Computed values

Formula; Symmetry; Case; Theory; Remark; Isotropic ²⁹Si hyperfine coupling a [MHz]; Axial ²⁹Si hyperfine coupling b (A∥ = a + 2b) [MHz]
diamond cubic Si; Fd-3m; Sn on Si's site next to interstitial C, charge +1, spin 1/2, about Cs symmetry, nucleus: Si with 4 Si at 2.33 to 2.36 Å, 3.39 Å from the atom with the most spin, mean of 2 alike; PBEsol on HSE06 geometries; "sensitive to the k-mesh; the isotropic part lacks core polarization"; -11.1; -3.63